DFT results

Task: estimate the DFT (PBEsol) result for ZnCd5Se2Te4 (P3m1).
Answer: conduction-band effective mass 0.05 m_e

Task: estimate the RPA@r²SCAN result for BPt2 (P63/mmc).
Answer: E_f -0.15 eV per atom

Task: estimate the PET-OMat-S (machine-learned potential) result for B2PSb (Pmc21).
Answer: E_f 0.08 eV per atom

Q: What does r2SCAN meta-GGA give for ordered Ba0.5Ca0.5Se0.5Te0.5 (P21/m)?
A: The volume per atom is 34.5 Å³/atom.

Task: estimate the DFT (PBEsol) result for O4RuW (Cmmm) (1 + 1 superlattice).
Answer: E_f -1.62 eV per atom

Task: estimate the DFT (PBEsol) result for tetragonal BaTiO3 (P4mm) (remark: doubtful: two programs disagree under PBEsol).
Answer: strong-absorption edge at α = 10 × 10⁴ cm⁻¹ 2.889 eV

Q: What does PET-MAD-S 1.6 (machine-learned potential) give for CaGeHg (P63/mmc)?
A: The Voigt–Reuss–Hill shear modulus is 29.33 GPa, the E_Hill is 73.82 GPa, the elastic stiffness coefficient c11 is 124.6 GPa, the elastic stiffness coefficient c12 is 55.17 GPa, the elastic stiffness coefficient c13 is 24.22 GPa and the elastic stiffness coefficient c33 is 54.71 GPa.

Task: estimate the SOGGA11 result for HHoO (F-43m) (remark: doubtful: the cell isn't fully relaxed).
Answer: Voigt–Reuss–Hill shear modulus 70.85 GPa, E_Hill 159.5 GPa, elastic stiffness coefficient c11 182.7 GPa, elastic stiffness coefficient c12 15.12 GPa, elastic stiffness coefficient c44 63.33 GPa and largest atomic spin magnetic moment 3.798 μ_B

Q: What does HSE06 hybrid DFT give for Rb2MnBr4 (I4/mmm) (remark: not the ground state)?
A: The largest atomic spin magnetic moment is 4.642 μ_B.

Q: What does M08-SO give for AlBe4Co (F-43m)?
A: The strong-absorption edge at α = 10 × 10⁴ cm⁻¹ is 3.074 eV, the spectral reflectance at 589 nm is 37.26 %, the refractive index n (λ = 589 nm) is 4.134, the extinction coefficient κ (λ = 589 nm) is 0.000, the refractive index n (λ = 193 nm) is 2.645 and the extinction coefficient κ (λ = 193 nm) is 2.830.

Task: estimate the r²SCAN+D3(BJ) result for SSeV (P3m1) (3 + 3 superlattice).
Answer: net spin moment 0.35 μB per atom

Q: What does PET-OMat-S (machine-learned potential) give for FeMn2Ni (Cmmm)?
A: The volume per atom is 10.7 Å³/atom.

Task: estimate the r2SCAN meta-GGA result for ordered Mo0.5W0.5BO4 (P-4) (2 + 2 superlattice).
Answer: DOS within ~0.4 eV of EF 0.283 states/eV per atom, degree of spin polarisation around EF 18.43 % and largest atomic spin magnetic moment 0.775 μ_B

Q: What does DFT (PBEsol) give for Hf2CTe (R3m)?
A: The DOS within ~0.4 eV of EF is 0.174 states/eV per atom.

Task: estimate the DFT (PBEsol) result for ordered Mg0.5Cd0.5CoNiIn (P-4m2) (1 + 1 superlattice).
Answer: E_f 0.01 eV per atom

Task: estimate the rMGGAC result for GaNiPt2 (I4/mmm).
Answer: DOS within ~0.4 eV of EF 0.693 states/eV per atom, degree of spin polarisation around EF -56.39 % and largest atomic spin magnetic moment 0.695 μ_B

Q: What does DFT (PBEsol) give for CoNiCuSn (Pm) (2 + 2 superlattice)?
A: The DOS within ~0.4 eV of EF is 0.857 states/eV per atom, the degree of spin polarisation around EF is -8.78 % and the largest atomic spin magnetic moment is 0.700 μ_B.

Task: estimate the DFT (PBEsol) result for Au2FeNi (P4mm).
Answer: volume per atom 14.0 Å³/atom

Q: What does DFT-LDA give for AlFeLa2O6 (Fm-3m) (1 + 1 superlattice)?
A: The net spin moment is 0.10 μB per atom.

Task: estimate the vdW-DF2 result for As2Fe3Hf2 (R3m) (remark: doubtful: it includes the strain energy of another functional's geometry).
Answer: E_f -0.12 eV per atom

Q: What does MACE-MPA-0 (machine-learned potential) give for ordered ZnSe0.25Te0.75 (R3m)?
A: The K0 is 47 GPa.

Q: What does DFT (PBEsol) give for BaSrRuNbO6 (R-3m) (2 + 2 superlattice)?
A: The volume per atom is 12.7 Å³/atom.

Task: estimate the r2SCAN meta-GGA result for Mn3RhTi2Zr2 (P4/mmm) (4 + 4 superlattice) (remark: doubtful).
Answer: net spin moment 0.62 μB per atom

Task: estimate the HSE06 hybrid DFT result for NaTbSe2 (R-3m).
Answer: calculated VBM–CBM gap 1.10 eV